Simulation summary

Compound, Symmetry, measured, Method, Result
Nb₅Pd, "Cmmm, no. 65", -, "r2SCAN+DMFT at 600 K with a fixed double counting, paramagnetic", "gap in the paramagnetic DMFT spectral function 0.0 eV; DFT+DMFT mass enhancement factor 1.10; Sommerfeld constant per formula unit calculated within DMFT 11.0 mJ/(mol K²); highest DMFT-calculated instantaneous local moment along the quantization axis 1.74 μ_B; DMFT long-time local moment along one axis in the paramagnetic state, maximum over sites 0.10 μ_B"
ZrNiSi, "F4̄3m, no. 216", -, r2SCAN meta-GGA, G-modulus 91 GPa; elastic modulus 228 GPa
Mn₄NiCu₄, "I4/mmm, no. 139", -, r2SCAN meta-GGA, formation energy from the elements -0.04 eV/atom
CoPd₆B₃, "P6₃mc, no. 186", -, r2SCAN meta-GGA, crystal density 10.10 g/cm^3; energy relative to competing phases 76 meV per atom; cohesive energy 4.98 eV/atom; density of states at the Fermi energy 0.31 per eV per atom
Co₃Ga₂Ge(1 5 1) surface, "Cmmm, no. 65", -, r2SCAN meta-GGA, surface energy 1.49 J m⁻²
CaSiO2, P21/m, -, r2SCAN meta-GGA, crystal density 2.78 g/cm^3; energy relative to competing phases 161 meV per atom; cohesive energy 5.86 eV/atom
Lu3Cu2FeO7, P3m1, -, r2SCAN+U, G-modulus 43 GPa; elastic modulus 118 GPa
Sn2Sb2O5, P2/m, -, r2SCAN+rVV10, mean atomic volume 15.5 Å³ per atom
Cu₈Bi, "P3, no. 143", -, r2SCAN meta-GGA, total magnetic moment per atom 0.00 Bohr magnetons per atom
AgInS₂, "R3̄m, no. 166", AgInS2 (orthorhombic): band gap = 1.98 eV (bulk value), HSE06 hybrid DFT, calculated E_g 0.90 eV
IrSiO₄, "P2₁, no. 4", -, r2SCAN meta-GGA, formation energy from the elements -1.91 eV/atom
TaNb₇Mn₁₆Sn₈(0 1 0) surface, "Pmm2, no. 25", -, r2SCAN meta-GGA, surface energy 1.41 J m⁻²
BaZnTi₂N₄, "P4/nmm, no. 129", -, r2SCAN meta-GGA, calculated minimum direct band gap 1.01 eV
Mo₂SiO₅, "C2/m, no. 12", -, r2SCAN meta-GGA, formation energy from the elements -2.22 eV/atom
CuPt-ordered InGaP₂, "R3m, no. 160", -, a fit to the RPA's screening (on r2SCAN's bands), range-separation parameter μ 1.22 Å⁻¹
Pb₂ReO₄, "Pbam, no. 55", -, HSE06 hybrid DFT, calculated minimum direct band gap 1.36 eV